DFT results

Q: What does r²SCAN+rVV10 give for YInTe2 in Pmmn?
A: The Te 5p electron count per atom (filled states) is 4.5 and the normalized first moment of the occupied Te 5p projected density of states about the VBM is -3.18 eV.

Q: What does r²SCAN give for Ga<sub>3</sub>Ir<sub>2</sub>Y in No. 63?
A: The reflectance at 450 nm is 40 %, the reflectance at 550 nm is 52 %, the reflectance at 633 nm is 55 % and the reflectance at 650 nm is 56 %.